First-principles data

Crystal & Symmetry & Case & Functional & Remark & Result \\
\hline
COOH* fragmentation step giving CO* + OH* on an Mo(321) slab & - & - & r²SCAN+rVV10//rev-vdW-DF2 & the same calculation in rev-vdW-DF2 missed its lab check & activation energy (Ea) relative to the adsorbed reactant state 0.50 eV \\
hexagonal GaN & - & vacancy-hydrogen pair (V_N–H_i), net magnetization 1 μB (q = +1), 0 μB (q = 0) & HISS + one-dimensional multiphonon theory with HSE06 coupling & one charge is never the lowest (negative U); near or past the s-wave limit, so it only shows fast capture; such values missed their lab check badly, and real capture can be far faster & σn(T = 300 K) for direct multiphonon capture of an electron at a defect of charge +1 3.9e-13 cm² \\
heavily In-doped Si3Ge (P-4m2) with 0.694% substitution on the Si sublattice (2.5×10²⁰ cm⁻³) & - & ordered alloy, periodic array of neutral dopants, site beside 2 Si and 2 Ge, at the undoped r2SCAN lattice, site symmetry mm2, no spin-orbit coupling & r²SCAN & the same calculation in HSE06 missed its lab check; another form is close in energy, and other methods may prefer it & computed change in Eg on adding as many holes to the undoped host in jellium 0.005 eV; Drude effective mass of the pure host with as many valence-band holes on a homogeneous negative background 0.317 m_e; unscreened plasma frequency ħω_p (undoped host, same hole density, compensating jellium) 1.04 eV \\
clean (110) surface of tungsten & - & reaction [C2H6N]* + HfCpCl3 → Cl* + [C2H6N]Hf(C5H5)Cl2 (HfCpCl3 = trichloro(cyclopentadienyl)hafnium) at a full inhibitor layer of bis(dimethylamino)dimethylsilane (bound by SiMe2(NMe2)2 → SiC4H12N* + C2H6N*; 1.3 per nm²), surface cell area 1.48 nm² & r²SCAN+rVV10 & not checked against measurements; the separated products may be too high & ΔE, separated reactants → separated products -0.12 eV \\
pristine m-ZrO2(-111) & - & ordered monolayer of the thiol C18H38S (R-SH → RS* + H*, R = octadecyl, H* on a surface anion), 2.25 × 10¹⁴ molecules/cm², 1 per cell & rev-vdW-DF2 & not checked against measurements & monolayer formation energy per molecule from the uncoated substrate and the vapor (negative values favorable) -2.87 eV; reaction energy per unit area relative to the uncoated surface and gas-phase molecules (negative = favorable) -6.5 eV/nm² \\
gaseous ZrCp & - & name: (cyclopentadienyl)zirconium & ωB97M-V//ωB97X-D3(BJ) & a ground state's spin is unsure & ΔE_relax (cation, neutral geometry → cation geometry) -0.02 eV \\
amorphous SiO2 with 4.1 OH per nm² & - & reaction benzaldehyde → C7H6O* (in which the surface's O-Si bond parts), 1.45 nm² cell, gas at 10 Pa & transition-state theory on ωB97M-V//r²SCAN+rVV10 & r2SCAN+rVV10 missed its lab check on sticking probabilities; one patch of a glass that a learned potential made; the slab has a lower form & common logarithm of the net per-site reaction rate in s⁻¹ at 150 °C, competition from other reactions ignored -12.3; common logarithm of the net per-site reaction rate in s⁻¹ at 250 °C, competition from other reactions ignored -10.0; common logarithm of the net per-site reaction rate in s⁻¹ at 350 °C, competition from other reactions ignored -8.7; common logarithm of the net per-site reaction rate in s⁻¹ at 450 °C, competition from other reactions ignored -7.7 \\
amorphous SiCN:H with a hydrogen content of 39 at.% (simulation cell Si36N22C28H54) & - & one triplet O2 molecule & rev-vdW-DF2 on r²SCAN+rVV10 geometries & not checked against measurements; the glass is a bond-switching model; the search can miss sites where the gas takes an electron or reacts & energy barrier for permeation from the gas phase to the highest saddle point on the most favourable path through the glass, median across 5 simulation cells 0.30 eV; 5-cell median of the bottleneck energy on the easiest diffusion path through the glass, relative to the most stable site 0.48 eV \\
Ga vacancy with added H near the interface of amorphous SiO2 on amorphous InGaZnO4 (model 2) & - & 2.4 Å into the a-InGaZnO4 from interface 1 & HSE06 & one site in one model; a metastable level; the glass itself may hold the carrier; the defect moves or rebonds away from this site; includes a wider rearrangement of the stack; this method missed its lab check & defect level (+2/+1) above EV of a-InGaZnO4 1.78 eV \\
the gas-phase reaction SnI4 → SnI3 + I & - & - & PBE0-D3(BJ) & - & BDE at 298 K 215.6 kJ mol⁻¹; entropy of reaction, ΔS_rxn (T = 298 K, P = 1 bar) 153 J/(mol K) \\
the gas-phase dissociative ionization e⁻ + SbHMe2 → SbMe2⁺ + H + 2 e⁻ & - & - & PBE0-D3(BJ)//ωB97X-D3(BJ) & not checked against measurements & 0 K thermochemical limit for the reaction 10.23 eV \\
reaction RuO(chd)* → Ru(chd)* + O* on Ru(10-11) & - & chd: 1,3-cyclohexadiene & RPBE//rev-vdW-DF2 & this method puts whole depositions too far uphill & surface reaction energy ΔE, each adsorbate in its own cell -0.37 eV \\
gas-phase dissociation butyrolactone → C4H5O2 (SMILES O=C1[CH]CCO1) + H & - & parent molecule: γ-butyrolactone & B2GP-PLYP-D3(BJ)//ωB97X-D3(BJ) & not checked against measurements & bond dissociation energy (BDE) at 0 K 3.95 eV \\
gas-phase reaction Pt(acac)2 + H2 → PtH(acac) + Hacac & - & acac: acetylacetonato & ωB97M-V//PBE0-D3(BJ) & not checked against measurements; the saddle lies below the separated products; oxidative addition wasn't searched & single-step enthalpy of the transition state relative to separated reactants at 298 K 134.3 kJ mol⁻¹; one-step free-energy barrier at T = 298 K and p = 1 bar, measured from the isolated reactants 159 kJ mol⁻¹; one-step free-energy barrier at T = 500 K and p = 1 bar, measured from the isolated reactants 176 kJ mol⁻¹; one-step free-energy barrier at T = 700 K and p = 1 bar, measured from the isolated reactants 194 kJ mol⁻¹ \\
As2Se3 & C2/m & nitrogen-for-selenium substitution (NSe), 4i Wyckoff site, 3 As neighbours, mean distance 2.59 Å, chemical potentials set to the elemental phases & r²SCAN+rVV10 with HSE06 band edges & not checked against measurements & midgap formation energy 1.82 eV; equilibrium charge state for a mid-gap Fermi level -1 e \\
a-Al2O3 (7.2 OH/nm²) & - & B atom (bonded to 3 Cl, and to O of the surface) of intact adsorbed BCl3, coverage 0.90 × 10¹⁴ cm⁻² & r²SCAN ΔSCF on r²SCAN+rVV10 geometries & not checked against measurements; one small patch, and a learned potential made the glass; the surface is metastable, as it has a lower form; a bond of the surface opens & ΔBE(B 1s) vs. gas-phase BCl3 (reference B bonded to 3 Cl) -1.89 eV; initial-state contribution to the B 1s core-level shift relative to B bonded to 3 Cl in gas-phase BCl3 -0.88 eV; final-state relaxation contribution to the B 1s chemical shift from boron bonded to 3 chlorine atoms in the free BCl3 molecule -1.01 eV \\